Formula  Space group  System  Functional  Remark  Result
tetragonal rutile SnO2  -  Ga_Sn-Al_Sn pair, charge -1, spin 1/2, about Cs symmetry  PBEsol on HSE06 geometries  -  sum of Al atomic spin populations -0.01 electrons; sum of Ga atomic spin populations -0.01 electrons; sum of O atomic spin populations 1.03 electrons; sum of Sn atomic spin populations -0.02 electrons
Ti substituting for Al at the coincidence interface of Al3Sc(111) with Ti(0001)  -  substituting for Al 3.6 Å from the interface plane, one solute atom per 0.87 nm², matched at 1:4 surface cells, rotated by 0°, Ti strained by -1.6% and -1.6%  r2SCAN meta-GGA  not checked against measurements; an idealized interface, with no sites tried inside the Ti  solute segregation energy, referenced to a substitutional site in bulk Al3Sc (negative values favour segregation) -0.05 eV
zincblende BN  -  Mg_B-Be_B pair, charge -1, spin 1/2, about Cs symmetry, nucleus: N with 3 B at 1.53 to 1.54 Å and 1 Be at 1.67 Å, 2.42 Å from the atom with the most spin  r2SCAN on HSE06 geometries  -  ¹⁴N nuclear quadrupole coupling constant -1.05 MHz; atomic spin population (Voronoi partitioning) 0.124 electrons
(10-10)-oriented β-Si3N4 with surface concentrations of 4.5 × 10¹⁴ NH2/cm² and 4.5 × 10¹⁴ NH/cm²  -  C atom (bonded to 3 H and C; one of 2 alike) of intact adsorbed ZnEt2, coverage 0.76 per nm²  PBEsol ΔSCF on r2SCAN+rVV10 geometries  its lab check passed, but had no case like this  C 1s BE (vs. E_vac of the adsorbate-free surface, one-point calibration to experiment) 288.63 eV
reaction Ni(EtCp)* → Ni(cyclo[C(CHCH3)CHCHCHCH])* + H* on Al-terminated NiAl(100)  -  -  r2SCAN+rVV10//rev-vdW-DF2  the same calculation in rev-vdW-DF2 missed its lab check  energy barrier for the surface reaction from the adsorbed initial state 0.95 eV
diamond cubic Si  Fd-3m  Au on Si's site next to Sb on Si's site, charge -1, spin 1/2, about Cs symmetry, nucleus: Si with 4 Si at 2.32 to 2.36 Å, 3.84 Å from the atom with the most spin, mean of 2 alike  PBEsol on HSE06 geometries  -  atomic spin population (Voronoi partitioning) 0.017 electrons
the reaction Ru(acac)3* → Ru(CH3C(O)CHC(CH2)O)(acac)2* + H* on Ru(10-11)  -  acac: acetylacetonate  optB88-vdW//rev-vdW-DF2  the same calculation in rev-vdW-DF2 missed its lab check; close to its periodic image, so may depend on the cell's size  energy barrier for the surface reaction from the adsorbed initial state 0.11 eV
gas-phase dissociative ionization e⁻ + CrO2H(NMe2) → Cr(O)H(NMe2)⁺ + O + 2 e⁻  -  -  B2GP-PLYP-D3(BJ)//ωB97X-D3(BJ)  not checked against measurements; the double hybrid and the other functionals disagree  thermodynamic threshold energy at 0 K 15.65 eV
α-quartz GeO2  -  Y_Ge-Si_Ge pair, charge 0, spin 1/2, about C1 symmetry, nucleus: Ge with 4 O at 1.73 to 1.74 Å, 4.42 Å from the atom with the most spin  r2SCAN on HSE06 geometries  a lower, rearranged state exists; the isotropic part lacks core polarization  isotropic hyperfine coupling A_iso of the ⁷³Ge nucleus 1.02 MHz; ⁷³Ge dipolar hyperfine constant T (A∥ = a_iso + 2T) -0.03 MHz
hexagonal La2O3  P-3m1  Hf on La's site next to Sr on La's site, charge +1, spin 1/2, about C1 symmetry, nucleus: La with 7 O at 2.34 to 2.80 Å, 2.8 Å from the atom with the most spin  HSE06 hybrid DFT  a lower, rearranged state exists  atomic spin population (Voronoi partitioning) -0.007 electrons; PAW-sphere p spin population of the atom -0.001 electrons; d contribution to the site's PAW-sphere spin magnetisation -0.003 electrons; f-projected spin magnetization within the atom's PAW sphere -0.001 electrons
HF-mediated Si–Ge bond scission in the SiGe model cluster SiH2(GeH3)-GeH3 in water  -  4 further explicit waters, etchant at 1 mol/L, associative path  r2SCAN-D4/SMD//B3LYP-D4  this method missed its lab check; a structure keeps a stray imaginary mode  ΔG(IM2) relative to isolated reactants (bond cleaved, new group on central atom, T = 25 °C) 94.3 kJ mol⁻¹
SiH3 adsorbed on Si-terminated RhSi(011) (MnP type, axes b < a < c) carrying 8.8 preadsorbed Cl per nm²  -  1.58 nm² cell  r2SCAN+rVV10//rev-vdW-DF2  the same calculation in rev-vdW-DF2 missed its lab check on clean surfaces; an adsorbed state may be short-lived  adsorption energy difference from the bare surface (positive if weaker) 0.25 eV